First-principles data

Within EAM (force field), FePtNi2 in C2/m, monoclinic is found to have a lowest q = 0 optical phonon frequency ν_opt (minus sign if imaginary) of 104.6 cm⁻¹.
rock-salt cesium bromide in Fm-3m, cubic (ε_biax = -4.5% in the (001) plane, all other strains zero) was studied in PBEsol+D3(BJ), where its lowest q = 0 optical phonon frequency ν_opt (minus sign if imaginary) equals 80.15 cm⁻¹.
zinc sulfate in F-43m, cubic was studied in PET-OMat-S (machine-learned potential), where its lowest q = 0 optical phonon frequency ν_opt (minus sign if imaginary) equals -123.3 cm⁻¹.
InGa3Se3S in P3m1 (+0.5% uniaxial strain along [0001]) was studied in PBE+D3(BJ), where its lowest q = 0 optical phonon frequency ν_opt (minus sign if imaginary) equals 18.03 cm⁻¹.
Within CHGNet 0.3.0 (machine-learned potential), MgCo2O3 in P3m1 (remark: not the ground state) is found to have a lowest q = 0 optical phonon frequency ν_opt (minus sign if imaginary) of 63.43 cm⁻¹.
NbOSe in Cmmm, orthorhombic was studied in SevenNet-0 (machine-learned potential), where its lowest q = 0 optical phonon frequency ν_opt (minus sign if imaginary) equals -127.3 cm⁻¹.
Within r²SCAN, ordered PbZr0.5Ti0.5O3 in Pmm2, orthorhombic is found to have a lowest q = 0 optical phonon frequency ν_opt (minus sign if imaginary) of 30.10 cm⁻¹.
luzonite-type Al0.25Ga0.75As was studied in r²SCAN, where its lowest q = 0 optical phonon frequency ν_opt (minus sign if imaginary) equals 81.32 cm⁻¹.